DFT results

Calculations on W4TaMo3 (Pm, #6) with PBEsol yield a theoretical electronic band gap of 0.00 eV.

With PBE, we obtain for the (11-20) surface of Nb2CN (P3m1, #156) (slab thickness = 4.9 Å) a density of states within about 0.2 eV of the Fermi energy of 0.359 states/eV per atom.

Calculations on the B_{Si} defect in stannite Cu2HgSiTe4 (I-42m, #121) (1 in every 4 substituted) with PBEsol yield a substitution energy E_sub of 1.03 eV.

Calculations on the (100) surface of MgSb2O6 (magnesium antimonate) (P4_2/mnm, #136) (slab thickness = 9.5 Å) with r2SCAN yield a mean nearest-neighbour distance of 1.959 Å, a z_max − z_min of the slab's atomic positions of 9.222 Å and a shortest interatomic distance d_min of 1.861 Å.

Calculations on the (001) surface of PdBiSb (P-1) (12.6 Å film) with AM05 yield a surface energy per unit area of 0.43 J/m2.

With HSEsol, we obtain for a (010) surface slab of FeNiB2 (thickness ≈ 9 Å, indices referred to the ordered cell, Co substituted for the outermost Fe) a theoretical electronic band gap of 0.00 eV.

With PBEsol, we obtain for the As_{S} defect in NaLuS2 (sodium lutetium sulfide) (R-3m, #166) (1 in every 14 substituted) a net spin magnetisation per cell of 0.998 Bohr magnetons and a largest atomic spin magnetic moment of 0.254 Bohr magnetons.

Calculations on Bi2Te3 (bismuth(III) telluride) (R-3m, #166) with PBE+D3 (remark: doubtful: the gap is so narrow that the bands may be inverted) yield a CBM effective mass of 0.09 m_0. In the lab, it shows an electron mass of 0.58 m_e (tetradymite, density-of-states).

Calculations on the Sn_{Al} defect (next to 8 Al and 4 Ti) in TiGaAl (I-4m2, #119) (1 in every 8 substituted) with TPSS (remark: doubtful: it includes the strain energy of another functional's geometry) yield a substitution energy E_sub of 0.99 eV.

Calculations on NaLiMg2V2O8 (Amm2, #38) with PBE yield a formation energy per atom of -2.49 eV atom⁻¹.

With PBEsol, we obtain for the (11-20) surface of TiP-type zirconium monoarsenide (slab thickness = 3.8 Å) a mean nearest-neighbour distance of 2.620 Å, a z_max − z_min of the slab's atomic positions of 2.551 Å and a shortest interatomic distance d_min of 2.620 Å.

With r2SCAN, we obtain for the neutral Vac_{C} defect in Re2C (P6_3/mmc, #194) (24-atom simulation cell) a density of states within about 0.4 eV of the Fermi energy of 0.351 states/eV per atom.

Calculations on CaBe2Ge2 (P4/nmm, #129) with RPBE yield a density of states within about 0.4 eV of the Fermi energy of 0.156 states/eV per atom.

Calculations on the (10-10) surface of Zr2AlN MAX phase (slab thickness = 5.6 Å) with AM05 (remark: doubtful: it includes the strain energy of another functional's geometry) yield a surface energy per unit area of 2.25 J/m2.

Calculations on a (11-20) surface slab of YB2 (yttrium diboride) (≈12-Å-thick layer) with PBE+rVV10L yield a WF of 3.03 eV.

With r2SCAN, we obtain for the (100) surface of ThCu2Si2 (I4/mmm) (4.1 Å film) a WF of 3.95 eV.

Calculations on Hf2Zr2TaNbN6 (Amm2, #38) with MACE-MPA-0 (machine-learned potential) yield an atomic volume of 11.7 Å^3/atom.

With HSE06@PBE, we obtain for the (110) surface of fluorite-type strontium chloride (Fm-3m, #225) (slab thickness = 12.2 Å) a theoretical direct band gap of 5.799 eV. In the lab, bulk SrCl2 (Fm-3m) shows a band gap of 7.5 eV.

With PBE, we obtain for InAl2B3N6 (Cm, #8) (remark: doubtful: it includes the strain energy of another functional's geometry) an alloy formation enthalpy from the Cm parent compounds InAl5N6 and InB5N6 of 241.1 meV per atom.

With SevenNet-0+D3(BJ) (machine-learned potential), we obtain for MgCdHgO3 (Cm) a Debye temperature (elastic) of 221.4 K.

With revPBE, we obtain for the (11-20) surface of HfMoN2 (P-6m2, #187) (slab thickness = 5.9 Å) a density of states within about 0.2 eV of the Fermi energy of 0.639 states/eV per atom.

With LDA, we obtain for the (100) surface of GaAl2P3 (I-4m2) (5.8 Å film) (remark: doubtful: it includes the strain energy of another functional's geometry) a surface energy per unit area of 1.15 J/m2.

Calculations on the (11-20) surface of Ag2CuIn (P3m1, #156) (slab thickness = 7.4 Å) with PBE (remark: doubtful) yield a density of states within about 0.2 eV of the Fermi energy of 0.357 states/eV per atom.

Calculations on Cd4STeSe2 (Pm) with PET-OMat-S+D3(BJ) (machine-learned potential) yield a G_H of 13.99 GPa, a Young's modulus (Voigt–Reuss–Hill average) of 38.32 GPa, a highest Γ-point phonon frequency of the simulation cell of 260.5 cm-1, an alloy formation enthalpy from the Pmm2 parent compounds Cd4SSe3 and Cd4STe3 of 5.722 meV per atom, a Poisson's ratio (Voigt–Reuss–Hill average) of 0.369 and a v_L (polycrystal) of 3.514 km/s.

With rVV10, we obtain for a sheet of Pb5SnO6 (Pm) (2 layers) a cleaving energy of 0.50 J/m2.

With HSE06@PBE, we obtain for the (100) surface of perovskite BaZrS3 (Pnma) (14.2 Å film) an ionisation energy of 6.56 eV.

With WC, we obtain for a (001) surface slab of MoNi (~11 Å thick ({001} of the parent tetragonal lattice), outermost Mo replaced by Mn) a net spin moment of 1.09 μ_B/atom.

Calculations on the (010) surface of LiCaN (Pnma) (5.4 Å film) with PBEsol yield a surface energy per unit area of 1.15 J/m2.

Calculations on the (11-20) surface of ScNb (P-6m2, #187) (slab thickness = 7.7 Å) with PBE yield a mean nearest-neighbour distance of 2.793 Å, a z_max − z_min of the slab's atomic positions of 6.378 Å and a shortest interatomic distance d_min of 2.506 Å.

With LDA, we obtain for a neutral Mg-on-Zn antisite in Mg2ZnO3 (P-3m1) (under +1.2% of biaxial strain in the (0001) plane ({111} on the underlying cubic axes), 24-atom cell, from the pure elements) a formation energy of -3.00 eV.

Calculations on the neutral Al_{Pt} defect in LiPtAl2 (Fm-3m, #225) (32-atom simulation cell) with r2SCAN yield a density of states within about 0.4 eV of the Fermi energy of 0.179 states/eV per atom.

With PBEsol, we obtain for a neutral Mg-on-In antisite in MgCdIn4O8 (F-43m) (28-atom cell) an average outward displacement of the defect's nearest neighbors of -0.045 Å and a maximum host-atom displacement of 0.071 Å.